Within PBEsol on r²SCAN geometries, the recoil ejection of Cl from the surface of Si(111) with one Si-H bond per outermost atom, of which 2.6 per nm² are converted to Si-Cl (outermost Cl coordinated to 1 Si of the surface, kicked straight out along the normal, lateral cell area 1.15 nm², 0 K) (remark: the same calculation in r2SCAN missed its lab check on differences between elements' cohesive energies) is found to have a single-point removal energy of neutral Cl with no geometry optimization of 4.42 eV.